DFT results

1. K3NbO4 (I-42m): DFT-r2SCAN (remark: doubtful) hole effective mass (harmonic mean over directions) 5.631 m0
2. C2Cl4N3Sb (Cmcm): r2SCAN+D3(BJ) (remark: doubtful) hole effective mass (harmonic mean over directions) 2.309 m0
3. GeClBr (C2/m), under 2 GPa pressure: DFT (LDA) (remark: doubtful) hole effective mass (harmonic mean over directions) 1.325 m0
4. C7H5IO2 (P2_1): rVV10 hole effective mass (harmonic mean over directions) 1.726 m0
5. double perovskite NbLaCa2O6: DFT-PBEsol (remark: doubtful) hole effective mass (harmonic mean over directions) 3.269 m0
6. N (P-1), [010] axis strained uniaxially by +1.5%: r2SCAN+D3(BJ) (remark: doubtful) hole effective mass (harmonic mean over directions) 5.245 m0
7. BiCa3ClBr2 (P4/mmm): SCAN hole effective mass (harmonic mean over directions) 0.330 m0
8. Rb2I3BrF2 (I4mm): DFT-PBEsol hole effective mass (harmonic mean over directions) 1.159 m0, elastic modulus C11 16.92 GPa, elastic modulus C12 11.95 GPa, elastic modulus C13 6.09 GPa, elastic modulus C33 64.94 GPa
9. monoclinic Cu2SiS3, sheared by +1.8% between the [100] and [010] axes: DFT-r2SCAN hole effective mass (harmonic mean over directions) 0.717 m0, strain-induced change in total energy 0.759 meV/atom, τ 0.772 GPa
10. Li8ZrSnO8 (Amm2): GLLB-SC (remark: doubtful) hole effective mass (harmonic mean over directions) 6.529 m0
11. hexagonal LiO (P63/mmc), -3% biaxial strain in the (10-10) plane: DFT-PBEsol (remark: doubtful) hole effective mass (harmonic mean over directions) 1.883 m0
12. CTe2 (P42/mnm), at 0.5 GPa: PBEsol+D3(BJ) (remark: doubtful: the gap is so narrow that the bands may be inverted) hole effective mass (harmonic mean over directions) 0.595 m0
13. AmCl2 (P2_1/c): EV93 (remark: doubtful) hole effective mass (harmonic mean over directions) 4.024 m0
14. C6FCl2N3O6 (C2), under 1.5 GPa pressure: r2SCAN+D3(BJ) (remark: doubtful) hole effective mass (harmonic mean over directions) 3.891 m0
15. MnS (I-4m2): r2SCAN+SOC hole effective mass (harmonic mean over directions) 1.373 m0, maximum local spin moment 4.285 Bohr magnetons, maximum absolute site-resolved orbital moment m_orb 0.001 Bohr magnetons; vs measured: MnS (α, Fm-3m): ordered moment 5 μB (for Mn, 4.2 K)
16. PN2Cl5 (P1): DFT (LDA) (remark: doubtful) hole effective mass (harmonic mean over directions) 5.187 m0